Calculated properties

Within rev-vdW-DF2, a two-dimensional structure of CoSbS₃ [C2/m, monoclinic] (1 layer) (remark: doubtful: the gap is so narrow that the bands may be inverted) is found to have a CBM effective mass of 1.34 m_e.
Within MVS, the (11-20) surface of Sr2LaTe3 [P-3m1] (9.2 Å film) is found to have a density of states within about 0.2 eV of the Fermi energy of 0.361 states/eV per atom.
a LiO(001) slab [Pnma, orthorhombic] (15.4 Å film) was studied in SevenNet-l3i5 (machine-learned potential), where its surface energy per unit area equals 0.58 J m-2.
Within PET-OMat-S (machine-learned potential), HfZrTaSe₆ [Cm, monoclinic] (remark: doubtful: it includes the strain energy of another functional's geometry) is found to have a formation energy from the elements of -1.14 eV/atom.